First-principles data

When N2 Sn1(001) [Pa-3] (thickness t = 12.7 Å) is calculated with DFT-r2SCAN, the electron affinity is 3.7 eV.

We ran DFT-HSE06 on Al1 As1 B2 P2(100) [I-4m2] (thickness t = 6.9 Å) and found that its computed band-gap energy is 0.2 eV.

We ran DFT-r2SCAN on iodine incorporated on the selenium sublattice (I_Se) in Cu2 P1 Se4 [I-42m] (on 1 of 20 sublattice sites) and found that its a-axis length is 5.711 Å, its unit-cell edge length c is 9.850 Å, its mean dopant–neighbour distance over the 3 closest atoms is 2.632 Å and its volume change per atom is 1.950 %.

When neutral selenium on the phosphorus site (Se_P) in La8 P3 Se5 [R-3m] (32-atom supercell, referenced to the pure elements) is calculated with DFT-r2SCAN, the ΔEf is -0.6 eV.

We ran rVV10 on a 2D sheet of Au1 Bi2 F12 [P-1] (1L) and found that its mean NN distance is 2.065 Å, its thickness excluding van der Waals radii is 5.278 Å, its a-axis length is 5.424 Å and its lattice parameter b is 8.953 Å.

When neutral hydrogen at an interstitial site (H_i) in Al2 N1 P1 [Pmn2_1] (32 atoms/cell) is calculated with DFT-r2SCAN, the maximum change in position of a host atom is 0.226 Å.

When phosphorus incorporated on the tellurium sublattice (P_Te) in tetragonal indium monotelluride [I4/mcm] (on 1 of 16 sublattice sites) is calculated with DFT-r2SCAN (remark: doubtful), the net spin magnetization integrated over the cell is 0.261 Bohr magnetons and the largest on-site spin moment is 0.049 Bohr magnetons.

When the (100) surface of Sr2Ga3 [Fdd2] (15.6 Å film) is calculated with PBEsol+D3(BJ), the work function Φ is 2.6 eV.